Simulation summary

DFT-r2SCAN predicts that YbSi [Cmcm] (under uniaxial strain of +1.6% in the [100] direction) has a min. optical phonon freq. at Γ (imag. as negative) of 83.08 1/cm.

DFT-PBE gives SnSi<sub>7</sub> [Pm] (biaxially strained by +1.5% in the (100) plane) a min. optical phonon freq. at Γ (imag. as negative) of 50.93 1/cm.

PET-MAD-S 1.6 (machine-learned potential) gives smithsonite (ZnCO3) [R-3c] (-3.6% uniaxial strain along [0001]) a min. optical phonon freq. at Γ (imag. as negative) of 143.0 1/cm.

PET-OMAD-S (machine-learned potential) predicts that KNbSe<sub>2</sub> [P6<sub>3</sub>/mmc] has a min. optical phonon freq. at Γ (imag. as negative) of 39.63 1/cm.

PET-OMat-S (machine-learned potential) gives Si<sub>3</sub>Ge<sub>5</sub> [Pmm2] (biaxially strained by -0.75% in the (100) plane) a min. optical phonon freq. at Γ (imag. as negative) of 81.91 1/cm.

DFT (LDA) predicts that a two-dimensional structure of Sb<sub>2</sub>Se<sub>2</sub>Te has a min. optical phonon freq. at Γ (imag. as negative) of 56.10 1/cm.

PET-MAD-S 1.6+D3(BJ) (machine-learned potential) gives cinnabar-type HgSe [P3<sub>2</sub>21] (biaxially strained by +0.75% in the (0001) plane) a min. optical phonon freq. at Γ (imag. as negative) of 32.36 1/cm.

DFT-PBEsol predicts that Al<sub>3</sub>PAs<sub>2</sub> [P3m1] has a min. optical phonon freq. at Γ (imag. as negative) of 65.34 1/cm, an average electronic part of the relative permittivity of 9.117, a n<sub>∞</sub> (orientational average) of 3.019 and a birefringence (n<sub>e</sub> − n<sub>o</sub>) of -0.005.

DFT-PBE predicts that CdZnTe2 [R3m] (on the lattice of HgZnTe2) has a min. optical phonon freq. at Γ (imag. as negative) of 35.02 1/cm.

PET-OMat-S (machine-learned potential) gives PtPd<sub>2</sub>Ni<sub>5</sub>Si<sub>8</sub> [Pm] a min. optical phonon freq. at Γ (imag. as negative) of 75.08 1/cm.

DFT (LDA) predicts that Al<sub>2</sub>PAs [P3m1] (biaxially strained by -2% in the (0001) plane) has a min. optical phonon freq. at Γ (imag. as negative) of 47.69 1/cm, an average electronic part of the relative permittivity of 8.811 and a n<sub>∞</sub> (orientational average) of 2.968.

DFT-r2SCAN gives kieserite-type MgH<sub>2</sub>SeO<sub>5</sub> [C2/c] a min. optical phonon freq. at Γ (imag. as negative) of 56.91 1/cm.

DFT-PBEsol predicts that ZrTi<sub>3</sub>O<sub>8</sub> [P2] has a min. optical phonon freq. at Γ (imag. as negative) of 121.4 1/cm.

PET-MAD-S 1.6 (machine-learned potential) gives Tl2CdGeTe4 [I-42m] (+1% uniaxial strain along [001]) a min. optical phonon freq. at Γ (imag. as negative) of 21.33 1/cm.

MACE-MPA-0 (machine-learned potential) gives BaPbGe2O6 [P4/mmm] a min. optical phonon freq. at Γ (imag. as negative) of 36.47 1/cm.

DFT-PBEsol predicts that Cd<sub>4</sub>S<sub>3</sub>Te [P3m1] (biaxially strained by -1.2% in the (0001) plane) has a min. optical phonon freq. at Γ (imag. as negative) of 26.34 1/cm.

SevenNet-l3i5 (machine-learned potential) predicts that GaAl<sub>2</sub>B<sub>2</sub>N<sub>5</sub> [R3m] has a min. optical phonon freq. at Γ (imag. as negative) of 109.3 1/cm.

DFT-r2SCAN gives alpha-NiS [P6<sub>3</sub>/mmc] (biaxially strained by +2.4% in the (0001) plane) a min. optical phonon freq. at Γ (imag. as negative) of 75.45 1/cm.

DFT-r2SCAN predicts that omega-Ta has a min. optical phonon freq. at Γ (imag. as negative) of -99.83 1/cm.

DFT-PBE predicts that GeHfO<sub>4</sub> [Cmmm] has a min. optical phonon freq. at Γ (imag. as negative) of 138.1 1/cm, an average electronic part of the relative permittivity of 4.709 and a n<sub>∞</sub> (orientational average) of 2.170.

GFN1-xTB (tight binding) predicts that fluorite-type CoSi<sub>2</sub> (under uniaxial strain of +1% in the [111] direction) has a min. optical phonon freq. at Γ (imag. as negative) of 301.1 1/cm.

DFT-PBEsol gives Ga<sub>4</sub>Sb<sub>3</sub>P [P-43m] a min. optical phonon freq. at Γ (imag. as negative) of 55.88 1/cm.

DFT (LDA) gives NaCrSe<sub>2</sub> [R-3m] a min. optical phonon freq. at Γ (imag. as negative) of 137.3 1/cm.

DFT-PBE gives VSnO<sub>4</sub> [Pnc2] a min. optical phonon freq. at Γ (imag. as negative) of 130.8 1/cm.